tetragonal PtIn$_5$(110) surface (I4/mcm, tetragonal), 7.0 Å film / vdW-DF-C09 (remark: doubtful: it includes the strain energy of another functional's geometry) / surface energy γ: 0.79 J m⁻²
D011 nickel trialuminide(001) surface, 7.2 Å film / SevenNet-0 (machine-learned potential) / surface energy γ: 0.70 J m⁻²
orthorhombic UTcC$_2$(001) surface (Pnma, orthorhombic), 11.0 Å film / DFT-PBEsol / surface energy γ: 3.00 J m⁻²
cubic BaPdGe(001) surface (P2$_1$3, cubic), 6.7 Å film / r2SCAN+D3(BJ) / surface energy γ: 1.05 J m⁻²
YCo2BGe (I4mm), (100) surface, 3.7 Å film / DFT-PBEsol / surface energy γ: 2.23 J m⁻²
tetragonal Mg$_3$HfNi$_4$(110) surface (P4/mmm, tetragonal), 8.7 Å film / GAM (remark: doubtful: it includes the strain energy of another functional's geometry) / surface energy γ: 1.61 J m⁻²
triclinic Ba$_2$Se$_3$(010) surface (P$\bar{1}$, triclinic), 19.6 Å film / DFT-HSE06 / surface energy γ: 0.39 J m⁻²
Cs3Bi2Cl9 (P321), (0001) surface, 9.4 Å film / DFT (LDA) (remark: doubtful: it includes the strain energy of another functional's geometry) / surface energy γ: 0.11 J m⁻²
orthorhombic Pd$_4$Ag(001) surface (Immm, orthorhombic), 13.8 Å film / DFT-r2SCAN / surface energy γ: 1.82 J m⁻²
orthorhombic ZnGaSnSb$_3$(010) surface (Imm2, orthorhombic), 8.9 Å film / DFT-r2SCAN (remark: doubtful: it includes the strain energy of another functional's geometry) / surface energy γ: 0.59 J m⁻²
rhombohedral Ta$_2$W$_2$Mo(0001) surface (R$\bar{3}$m, rhombohedral), 13.7 Å film / DFT (LDA) (remark: doubtful: it includes the strain energy of another functional's geometry) / surface energy γ: 3.85 J m⁻²
tetragonal Ta$_5$W$_4$Zn(101) surface (P4/mmm, tetragonal), 12.7 Å film / r2SCAN+SOC (remark: doubtful: it includes the strain energy of another functional's geometry) / surface energy γ: 3.42 J m⁻²
monoclinic Mg$_2$PdAu$_8$(110) surface (C2/m, monoclinic), 3.9 Å film / DFT-HSE06 (remark: doubtful: it includes the strain energy of another functional's geometry) / surface energy γ: 1.12 J m⁻²
tetragonal Mo$_2$VO$_6$(001) surface (P4$_2$/mnm, tetragonal), 16.6 Å film / BEEF-vdW (remark: doubtful: it includes the strain energy of another functional's geometry) / surface energy γ: 1.22 J m⁻²
tetragonal Sc$_3$AuGa$_2$(110) surface (P4/mmm, tetragonal), 7.2 Å film / rev-vdW-DF2 (remark: doubtful: it includes the strain energy of another functional's geometry) / surface energy γ: 1.33 J m⁻²
tetragonal Ag$_2$HgGeSe$_4$(100) surface (I$\bar{4}$2m, tetragonal), 14.7 Å film / DFT-HSE06 (remark: doubtful: it includes the strain energy of another functional's geometry) / surface energy γ: 0.36 J m⁻²
monoclinic Mn$_2$Fe(110) surface (C2/m, monoclinic), 11.7 Å film / MEAM (force field) / surface energy γ: 1.85 J m⁻²
tetragonal SnHg$_3$Se$_4$(100) surface (I$\bar{4}$2m, tetragonal), 9.4 Å film / r2SCAN+D3(BJ)-ATM+SOC (remark: doubtful: it includes the strain energy of another functional's geometry) / surface energy γ: 0.37 J m⁻²
orthorhombic Y$_3$Cu$_2$(100) surface (Cmmm, orthorhombic), 6.6 Å film / optB88-vdW (remark: doubtful: it includes the strain energy of another functional's geometry) / surface energy γ: 1.38 J m⁻²
tetragonal AuSn$_5$Sb$_4$(100) surface (I4/mmm, tetragonal), 4.2 Å film / DFT-PBEsol / surface energy γ: 0.40 J m⁻²
ScZr2Au6 (C2/m), (100) surface, 6.5 Å film / r2SCAN+SOC (remark: doubtful: it includes the strain energy of another functional's geometry) / surface energy γ: 1.91 J m⁻²
monoclinic Ti$_4$MoBi(010) surface (C2/m, monoclinic), 5.1 Å film / DFT-PBEsol / surface energy γ: 1.96 J m⁻²
wurtzite CdO (P63mc), (11-20) surface, 14.5 Å film / DFT (LDA) / surface energy γ: 1.03 J m⁻²; vs experiment: CdO (Fm-3m): mean surface energy = 0.5 J/m² (rough surface enthalpy from heat of dissolution of powder, heat of solution calorimetry)
orthorhombic KNa$_2$P(010) surface (Pmmn, orthorhombic), 9.6 Å film / HSE12 (remark: doubtful: it includes the strain energy of another functional's geometry) / surface energy γ: 0.32 J m⁻²